[LAK on r2SCAN geometries] amorphous mixed oxide of indium, gallium and zinc in the atomic proportions 4:2:3, In atom (bonded to 4 O and 1 H; to 5 O without the defect; 2.06 Å from the defect) at an O vacancy holding one H (charge +1; as H on metal; the missing O was bonded to 2 In and 1 Zn; nearest metals In at 2.0 Å, Zn at 2.1 Å, In at 2.1 Å, Ga at 3.5 Å and In at 3.5 Å) (remark: such values missed their lab check, which had only other elements; a learned potential made the glass): ¹¹⁵In nuclear quadrupole coupling constant (C_Q) = 159 MHz
[LAK on r2SCAN geometries] a-InGaZnO4 model prepared by cooling at 270 K/ps, In atom (bonded to 5 O at 2.05 to 2.22 Å), defect-free, melt-quenched sample 1 (remark: such values missed their lab check, which had only other elements; a learned potential made the glass): ¹¹⁵In nuclear quadrupole coupling constant (C_Q) = -207 MHz
[r2SCAN] amorphous In-Ga-O with In:Ga = 1:1, In atom (bonded to 5 O; 3.50 Å from the defect) at interstitial H (charge -1; as a hydroxyl; nearest metals Ga at 2.5 Å, In at 2.6 Å, Ga at 2.8 Å, In at 3.2 Å and In at 3.3 Å) (remark: such values missed their lab check, which had only other elements; a learned potential made the glass; metals trap two of the electrons, and in HSE06 such forms are almost never as stable as charge +1): ¹¹⁵In nuclear quadrupole coupling constant (C_Q) = -160 MHz, η (EFG) = 0.84
[LAK on r2SCAN geometries] amorphous In-Zn-O with In:Zn = 5:1, In atom (bonded to 6 O; to 5 O without the defect; 2.59 Å from the defect) at interstitial H (charge -1; as a hydroxyl; nearest metals In at 2.5 Å, In at 2.6 Å, In at 2.6 Å, In at 2.7 Å and In at 3.0 Å) (remark: such values missed their lab check, which had only other elements; a learned potential made the glass; it may ionize in a larger cell; metals trap two of the electrons, and in HSE06 such forms are almost never as stable as charge +1; includes a lasting rearrangement of the glass): ¹¹⁵In nuclear quadrupole coupling constant (C_Q) = -230 MHz
[LAK on r2SCAN geometries] amorphous In-Ga oxide (In:Ga = 1:5), In atom (bonded to 5 O; 3.73 Å from the defect) at an O vacancy (charge +2; the missing O was bonded to 1 In and 3 Ga; nearest metals In at 2.0 Å, Ga at 2.2 Å, Ga at 2.4 Å, Ga at 2.8 Å and Ga at 3.3 Å) (remark: such values missed their lab check, which had only other elements; a learned potential made the glass; includes a lasting rearrangement of the glass): ¹¹⁵In nuclear quadrupole coupling constant (C_Q) = 139 MHz
[LAK on r2SCAN geometries] amorphous mixed oxide of indium, gallium and zinc in the atomic proportions 10:1:1, In atom (bonded to 6 O at 2.11 to 2.26 Å), defect-free, melt-quenched sample 2 (remark: such values missed their lab check, which had only other elements; a learned potential made the glass): ¹¹⁵In nuclear quadrupole coupling constant (C_Q) = -119 MHz
[HSE06 on r2SCAN geometries] In2O3 with an amorphous structure, In atom (bonded to 6 O; 3.64 Å from the defect) at interstitial H (charge -1; as H on metal; nearest metals In at 1.9 Å, In at 2.0 Å, In at 2.9 Å, In at 3.0 Å and In at 3.2 Å) (remark: such values missed their lab check, which had only other elements; a learned potential made the glass; usually not the lowest form at this charge; the sign means little, as η is near 1): ¹¹⁵In nuclear quadrupole coupling constant (C_Q) = 208 MHz
[HSE06 on r2SCAN geometries] amorphous In-Zn-O with In:Zn = 1:1, In atom (neighbours O at 2.11, 2.12, 2.14, 2.15 and 2.16 Å; nearest metal Zn at 3.19 Å; 2.42 Å from the defect) at interstitial H (charge +1; as a hydroxyl; nearest metals Zn at 2.2 Å, Zn at 2.3 Å, In at 2.4 Å, Zn at 2.8 Å and In at 2.9 Å) (remark: such values missed their lab check, which had only other elements; a learned potential made the glass): ¹¹⁵In nuclear quadrupole coupling constant (C_Q) = 237 MHz, η (EFG) = 0.39
[r2SCAN] amorphous In-Ga-O with In:Ga = 2:1, In atom (bonded to 6 O; 3.88 Å from the defect) at an O vacancy holding one H (charge +1; as H on metal; the missing O was bonded to 2 In and 1 Ga; nearest metals In at 2.0 Å, In at 2.1 Å, Ga at 2.8 Å, In at 3.1 Å and Ga at 3.2 Å) (remark: such values missed their lab check, which had only other elements; a learned potential made the glass; includes a lasting rearrangement of the glass): ¹¹⁵In nuclear quadrupole coupling constant (C_Q) = -369 MHz, η (EFG) = 0.45
[LAK on r2SCAN geometries] amorphous mixed oxide of indium, gallium and zinc in the atomic proportions 2:2:1, In atom (bonded to 5 O; 3.89 Å from the defect) at interstitial H (charge -1; as H on metal; nearest metals In at 1.8 Å, Ga at 1.9 Å, Zn at 3.3 Å, In at 3.4 Å and In at 3.4 Å) (remark: such values missed their lab check, which had only other elements; a learned potential made the glass; usually not the lowest form at this charge; includes a lasting rearrangement of the glass): ¹¹⁵In nuclear quadrupole coupling constant (C_Q) = 150 MHz
[LAK on r2SCAN geometries] amorphous mixed oxide of indium, gallium and zinc in the atomic proportions 2:1:3, In atom (bonded to 6 O; 3.51 Å from the defect) at an O vacancy holding one H (charge +1; as H on metal; the missing O was bonded to 1 In and 2 Zn; nearest metals Zn at 2.0 Å, Zn at 2.2 Å, In at 2.5 Å, Zn at 3.0 Å and In at 3.1 Å) (remark: such values missed their lab check, which had only other elements; a learned potential made the glass): ¹¹⁵In nuclear quadrupole coupling constant (C_Q) = 207 MHz
[LAK on r2SCAN geometries] amorphous In-Ga-Zn oxide (In:Ga:Zn = 1:3:2), In atom (bonded to 5 O; 3.65 Å from the defect) at interstitial H (charge +1; as a hydroxyl; nearest metals Zn at 2.2 Å, Zn at 2.4 Å, Ga at 2.4 Å, Zn at 2.5 Å and Zn at 2.5 Å) (remark: such values missed their lab check, which had only other elements; a learned potential made the glass): ¹¹⁵In nuclear quadrupole coupling constant (C_Q) = -162 MHz